Q: What does r2SCAN give for HfCoCuAl [No. 156]?
A: The max. atomic moment is 1.30 μ_B, the saturation magnetisation μ_0M_s is 0.21 T, the absolute value of the spin polarization at E_F is 37 % and the energetic preference for ferromagnetism over the lowest-lying alternative ordering is 7 meV per magnetic atom.

Q: What does r2SCAN+U give for TiO(OH) [No. 31]?
A: The max. atomic moment is 0.65 μ_B, the saturation magnetisation μ_0M_s is 0.00 T and the energetic preference for ferromagnetism over the lowest-lying alternative ordering is -18 meV per magnetic atom.